First-principles data

Within r²SCAN, the (101̄0) AlZn₂Au₄Mg surface [R3̄m] (slab thickness = 3.9 Å) is found to have a work function of 4.24 eV. the (100) SnTe₅ surface [P2/m] (slab thickness = 21.9 Å) was studied in DFT-LDA, where its density of states within about 0.2 eV of the Fermi level equals 0.673 states/eV per atom. Within r2SCAN+SOC, a neutral In-on-Ca antisite in Ca2Au3InAl4 [P-4m2] (30-atom cell) is found to have a density of states within about 0.4 eV of the Fermi level of 0.389 states/eV per atom. Within PET-OMAD-S (machine-learned potential), the (001) surface of In3BiSe [P21/m] (9.6 Å film) is found to have a surface energy of 0.36 J/m². Within GGA-PBEsol, Al₆NiRh₅ [Immm] is found to have a volume of 12.9 Å³ per atom. The (110) surface of Nb5Se4 [I4/m] (7.0 Å film) was studied in r2SCAN+SOC, where its work function equals 3.59 eV. Within DFT-LDA, Li2Y2I5Br3 [Cm] (remark: doubtful: it includes the strain energy of another functional's geometry) is found to have an energy of formation of -1.91 eV per atom. Within r2SCAN+SOC, the (11-20) surface of Ti4InC2P [P-6m2] (6.2 Å film) is found to have a density of states within about 0.2 eV of the Fermi level of 0.612 states/eV per atom.